DFT results

With ωB97X-D3(BJ), we obtain for gaseous IrCp(NCMe) (name: (acetonitrile)(cyclopentadienyl)iridium) a Hirshfeld atomic charge of Ir of 0.12 e, a cyclopentadienyl Hirshfeld charge q(Cp) of 0.07 e and a Hirshfeld fragment charge, MeCN of -0.19 e.